DFT results

N-substituted TiO₂ (rutile phase, 2 N replacing O, 1 O vacancy, 8 f.u. cell) (stress-free Imm2 phase, lowest-energy configuration sampled, parent rutile axes ordered a ≤ b) was studied in r2SCAN+rVV10 (remark: this method missed its lab check; undoped rutile TiO2 comes out much too soft), where its wavenumber of the soft transverse optical phonon polarised along a equals 121 cm-1, its wavenumber of the soft transverse optical phonon polarised along b equals 121 cm-1, its polar soft-mode frequency ω_SM along c equals 132 cm-1, its relative contribution of the soft mode to the lattice dielectric constant along a equals 0.20, its relative weight of the soft mode in the phonon part of the permittivity (E ∥ b) equals 0.20 and its relative contribution of the soft mode to the lattice dielectric constant along c equals 0.48.
Within r2SCAN+rVV10, Ruddlesden-Popper Sr3Sn2O7 (stress-free, space group Cmc21, the ideal Ruddlesden-Popper cell's axes a ≤ b) (remark: this method missed its lab check) is found to have a wavenumber of the soft transverse optical phonon polarised along a of 135 cm-1, a wavenumber of the soft transverse optical phonon polarised along b of 135 cm-1, a polar soft-mode frequency ω_SM along c of 159 cm-1, a relative contribution of the soft mode to the lattice dielectric constant along a of 0.23, a relative weight of the soft mode in the phonon part of the permittivity (E ∥ b) of 0.23 and a relative contribution of the soft mode to the lattice dielectric constant along c of 0.18.
perovskite SrTiO3 ((001) film at -0.5% biaxial strain, space group Cm, pseudocubic axes a ≤ b) was studied in DFT-PBEsol (remark: the same calculation in r2SCAN+rVV10 missed its lab check; functionals disagree on whether it's polar; the cell is polar, so this may be a frozen ferroelectric's response; its symmetry isn't settled; r2SCAN+rVV10 missed a lab check of how strain shifts anatase's soft mode; omits the quantum motion that keeps real SrTiO3 non-polar), where its wavenumber of the soft transverse optical phonon polarised along a equals 41 cm-1, its wavenumber of the soft transverse optical phonon polarised along b equals -18 cm-1, its polar soft-mode frequency ω_SM along c equals 66 cm-1, its relative contribution of the soft mode to the lattice dielectric constant along a equals 0.16, its relative weight of the soft mode in the phonon part of the permittivity (E ∥ b) equals 0.97 and its relative contribution of the soft mode to the lattice dielectric constant along c equals 0.10.
SrTiO₃ perovskite with 2 Ga on Ti sites and 1 oxygen vacancy per 8 f.u. (most stable configuration found, stress-free, Pm symmetry, pseudocubic setting (a ≤ b ≤ c)) was studied in DFT-PBEsol (remark: the same calculation in r2SCAN+rVV10 missed its lab check; the cell is polar, so this may be a frozen ferroelectric's response; its symmetry isn't settled; omits the quantum motion that keeps real SrTiO3 non-polar), where its wavenumber of the soft transverse optical phonon polarised along a equals 94 cm-1, its wavenumber of the soft transverse optical phonon polarised along b equals 97 cm-1, its polar soft-mode frequency ω_SM along c equals 21 cm-1, its relative contribution of the soft mode to the lattice dielectric constant along a equals 0.24, its relative weight of the soft mode in the phonon part of the permittivity (E ∥ b) equals 0.25 and its relative contribution of the soft mode to the lattice dielectric constant along c equals 1.
rock-salt MgO with 4 Be for Mg in 16 formula units (lowest arrangement found, stress-free, space group Pmn21, pseudocubic axes a ≤ b ≤ c) was studied in DFT (LDA) (remark: the same calculation in r2SCAN+rVV10 missed its lab check), where its wavenumber of the soft transverse optical phonon polarised along a equals 418 cm-1, its wavenumber of the soft transverse optical phonon polarised along b equals 418 cm-1, its polar soft-mode frequency ω_SM along c equals 330 cm-1, its relative contribution of the soft mode to the lattice dielectric constant along a equals 0.35, its relative weight of the soft mode in the phonon part of the permittivity (E ∥ b) equals 0.35 and its relative contribution of the soft mode to the lattice dielectric constant along c equals 0.14.
Within DFT-PBEsol, BaTiO₃ perovskite with 2 Ta on Ti sites and 1 barium vacancy per 8 f.u. (minimum-energy configuration among those sampled, fully optimized, Cm symmetry, a ≤ b ≤ c in pseudocubic notation) (remark: the same calculation in r2SCAN+rVV10 missed its lab check; the cell is polar, so this may be a frozen ferroelectric's response) is found to have a wavenumber of the soft transverse optical phonon polarised along a of 88 cm-1, a wavenumber of the soft transverse optical phonon polarised along b of 88 cm-1, a polar soft-mode frequency ω_SM along c of 119 cm-1, a relative contribution of the soft mode to the lattice dielectric constant along a of 0.12, a relative weight of the soft mode in the phonon part of the permittivity (E ∥ b) of 0.12 and a relative contribution of the soft mode to the lattice dielectric constant along c of 0.21.
an anatase TiO₂ supercell of 12 formula units with 2 Ti replaced by Bi and 1 O vacancy (most stable configuration found, fully relaxed cell, P1 symmetry, ideal anatase axes with a ≤ b) was studied in DFT (LDA) (remark: the same calculation in r2SCAN+rVV10 missed its lab check; the anatase cell is partly reconstructed), where its wavenumber of the soft transverse optical phonon polarised along a equals 276 cm-1, its wavenumber of the soft transverse optical phonon polarised along b equals 473 cm-1, its polar soft-mode frequency ω_SM along c equals 316 cm-1, its relative contribution of the soft mode to the lattice dielectric constant along a equals 0.13, its relative weight of the soft mode in the phonon part of the permittivity (E ∥ b) equals 0.09 and its relative contribution of the soft mode to the lattice dielectric constant along c equals 0.08.
a (110) superlattice of rock-salt MgO and BeO (7 and 1 cation planes in turn, stress-free, space group Pm, pseudocubic axes a ≤ b) was studied in r2SCAN+rVV10 (remark: this method missed its lab check), where its wavenumber of the soft transverse optical phonon polarised along a equals 422 cm-1, its wavenumber of the soft transverse optical phonon polarised along b equals 422 cm-1, its polar soft-mode frequency ω_SM along c equals 390 cm-1, its relative contribution of the soft mode to the lattice dielectric constant along a equals 0.25, its relative weight of the soft mode in the phonon part of the permittivity (E ∥ b) equals 0.25 and its relative contribution of the soft mode to the lattice dielectric constant along c equals 0.11.
Within DFT (LDA), NaCl-type MgO with 2 Sr substituted for Mg per 16 formula units (one quasi-random cell, stress-free, space group Fmmm, pseudocubic axes a ≤ b ≤ c) (remark: the same calculation in r2SCAN+rVV10 missed its lab check) is found to have a wavenumber of the soft transverse optical phonon polarised along a of 151 cm-1, a wavenumber of the soft transverse optical phonon polarised along b of 151 cm-1, a polar soft-mode frequency ω_SM along c of 145 cm-1, a relative contribution of the soft mode to the lattice dielectric constant along a of 0.21, a relative weight of the soft mode in the phonon part of the permittivity (E ∥ b) of 0.21 and a relative contribution of the soft mode to the lattice dielectric constant along c of 0.50.
Within DFT-PBEsol, rutile TiO₂ with 1 Ti replaced by Sn in a supercell of 8 formula units ((101) film commensurately strained to IrO₂, P1̄ symmetry, axes in the ideal rutile setting) (remark: the same calculation in r2SCAN+rVV10 missed its lab check; for one orientation of the dopants; r2SCAN+rVV10 missed a lab check of how strain shifts anatase's soft mode; undoped rutile TiO2 comes out much too soft) is found to have a wavenumber of the soft transverse optical phonon polarised along a of 44 cm-1, a wavenumber of the soft transverse optical phonon polarised along b of 44 cm-1, a polar soft-mode frequency ω_SM along c of 79 cm-1, a relative contribution of the soft mode to the lattice dielectric constant along a of 0.61, a relative weight of the soft mode in the phonon part of the permittivity (E ∥ b) of 0.43 and a relative contribution of the soft mode to the lattice dielectric constant along c of 0.64.
Within DFT (LDA), Zr-doped anatase TiO₂ (3 Zr replacing Ti per 8 f.u.) (one quasirandom arrangement, vanishing stress tensor, sp. gr. P2, ideal anatase crystal axes labeled so that a ≤ b) (remark: the same calculation in r2SCAN+rVV10 missed its lab check) is found to have a wavenumber of the soft transverse optical phonon polarised along a of 38 cm-1, a wavenumber of the soft transverse optical phonon polarised along b of 38 cm-1, a polar soft-mode frequency ω_SM along c of 299 cm-1, a relative contribution of the soft mode to the lattice dielectric constant along a of 0.21, a relative weight of the soft mode in the phonon part of the permittivity (E ∥ b) of 0.21 and a relative contribution of the soft mode to the lattice dielectric constant along c of 0.39.
anatase TiO2 with 6 Zr for Ti in 8 formula units (one quasi-random cell, stress-free, space group P-1, the ideal anatase cell's axes a ≤ b) was studied in r2SCAN+rVV10 (remark: this method missed its lab check), where its wavenumber of the soft transverse optical phonon polarised along a equals 255 cm-1, its wavenumber of the soft transverse optical phonon polarised along b equals 147 cm-1, its polar soft-mode frequency ω_SM along c equals 319 cm-1, its relative contribution of the soft mode to the lattice dielectric constant along a equals 0.51, its relative weight of the soft mode in the phonon part of the permittivity (E ∥ b) equals 0.17 and its relative contribution of the soft mode to the lattice dielectric constant along c equals 0.32.
Within DFT-PBEsol, anatase TiO2 with 3 Te for Ti in 8 formula units (one quasi-random cell, stress-free, space group P1, the ideal anatase cell's axes a ≤ b) (remark: the same calculation in r2SCAN+rVV10 missed its lab check; the anatase cell is partly reconstructed; the cell is polar, so this may be a frozen ferroelectric's response) is found to have a wavenumber of the soft transverse optical phonon polarised along a of 239 cm-1, a wavenumber of the soft transverse optical phonon polarised along b of 143 cm-1, a polar soft-mode frequency ω_SM along c of 40 cm-1, a relative contribution of the soft mode to the lattice dielectric constant along a of 0.08, a relative weight of the soft mode in the phonon part of the permittivity (E ∥ b) of 0.10 and a relative contribution of the soft mode to the lattice dielectric constant along c of 0.23.
the anatase phase of TiO₂ (0% biaxially strained (112) film, I41/amd structure, axes as in the parent anatase cell, taking a ≤ b) was studied in DFT-PBEsol (remark: the same calculation in r2SCAN+rVV10 missed its lab check; r2SCAN+rVV10 missed a lab check of how strain shifts anatase's soft mode), where its wavenumber of the soft transverse optical phonon polarised along a equals 225 cm-1, its wavenumber of the soft transverse optical phonon polarised along b equals 225 cm-1, its polar soft-mode frequency ω_SM along c equals 326 cm-1, its relative contribution of the soft mode to the lattice dielectric constant along a equals 0.41, its relative weight of the soft mode in the phonon part of the permittivity (E ∥ b) equals 0.41 and its relative contribution of the soft mode to the lattice dielectric constant along c equals 1.
a rutile TiO₂ supercell (8 formula units) containing 1 oxygen vacancy and 2 Al substituting for Ti (epitaxial (101) film at a biaxial strain of -2%, most stable of the arrangements tested, P1 structure, in the ideal rutile frame) was studied in DFT (LDA) (remark: the same calculation in r2SCAN+rVV10 missed its lab check; r2SCAN+rVV10 missed a lab check of how strain shifts anatase's soft mode; undoped rutile TiO2 comes out much too soft), where its wavenumber of the soft transverse optical phonon polarised along a equals 155 cm-1, its wavenumber of the soft transverse optical phonon polarised along b equals 114 cm-1, its polar soft-mode frequency ω_SM along c equals 155 cm-1, its relative contribution of the soft mode to the lattice dielectric constant along a equals 0.09, its relative weight of the soft mode in the phonon part of the permittivity (E ∥ b) equals 0.10 and its relative contribution of the soft mode to the lattice dielectric constant along c equals 0.52.
Within r2SCAN+rVV10, a perovskite superlattice with SrTiO₃ and BaTiO₃ layered parallel to the (001) plane (1 and 3 cation planes in turn, stress-free, space group Cm, pseudocubic axes a ≤ b) (remark: this method missed its lab check; the cell is polar, so this may be a frozen ferroelectric's response; omits the quantum motion that keeps real SrTiO3 non-polar) is found to have a wavenumber of the soft transverse optical phonon polarised along a of 153 cm-1, a wavenumber of the soft transverse optical phonon polarised along b of 153 cm-1, a polar soft-mode frequency ω_SM along c of 161 cm-1, a relative contribution of the soft mode to the lattice dielectric constant along a of 0.26, a relative weight of the soft mode in the phonon part of the permittivity (E ∥ b) of 0.26 and a relative contribution of the soft mode to the lattice dielectric constant along c of 0.15.